DFT results

According to r2SCAN+rVV10, rhombohedral In1 Sn6 Te8 in R-3 has a bulk modulus B0 of 25 GPa.

According to r2SCAN, trigonal Au1 Pd1 Sn2 in P-3m1 has a bulk modulus B0 of 103 GPa.

At the r2SCAN level, rhombohedral F8 In2 Zn3 in R-3m shows a bulk modulus B0 of 15 GPa.

According to r2SCAN, trigonal Ba24 Hf5 Mo1 O36 in P-3 has a bulk modulus B0 of 84 GPa.

At the r2SCAN level, V6RuGa in Pm-3 shows a bulk modulus B0 of 212 GPa.

According to r2SCAN, rhombohedral ZrB (zirconium monoboride) in R-3m has a bulk modulus B0 of 157 GPa.

According to r2SCAN+rVV10, tetragonal As1 Se1 Zr1 in P4/nmm has a bulk modulus B0 of 112 GPa.

At the r2SCAN level, Ga11O15N in P1 shows a bulk modulus B0 of 198 GPa.

At the r2SCAN level, monoclinic La1 S3 Sb1 in P21/c shows a bulk modulus B0 of 31 GPa.

According to r2SCAN, orthorhombic As4 Sc5 Se1 in Immm has a bulk modulus B0 of 91 GPa.

According to r2SCAN+rVV10, Ho2CuSb4 in P-4m2 has a bulk modulus B0 of 77 GPa.

According to r2SCAN+U, triclinic Fe11 O12 in P-1 has a bulk modulus B0 of 172 GPa.

According to r2SCAN, tetragonal Ag1 Al1 Cd2 O4 in I-42m has a bulk modulus B0 of 113 GPa.

At the r2SCAN level, LiTmCu4 in F-43m shows a bulk modulus B0 of 99 GPa.

At the r2SCAN level, monoclinic La1 N4 Zr5 in C2/m shows a bulk modulus B0 of 165 GPa.

At the r2SCAN level, Ti2Fe3Ir in P63/mmc shows a bulk modulus B0 of 154 GPa.